DFT results

compound & space group & system & theory & average displacement of first-nearest-neighbor atoms away from the defect site [Å] & maximum atomic displacement in the host lattice [Å] \\
\hline
V$_{2}$PdCu & P4/mmm & neutral vanadium vacancy, supercell of 32 atoms & r2SCAN & -0.020 & 0.080 \\